Simulation summary

Formula & Case & Method & Remark & W 4f core-level binding energy shift from the defect-free crystal [eV] \\
\hline
2H-tungsten diselenide & nearest-neighbor Cl_Se–V_Se pair, 2H polytype, at the measured lattice, charge -1, atom: W with 1 Cl at 2.45 Å, 4 Se at 2.49 to 2.60 Å and 1 W at 2.78 Å, 2.4 Å from the defect & PBEsol ΔSCF on r2SCAN geometries & such values missed their lab check, which had only other elements & -0.55 \\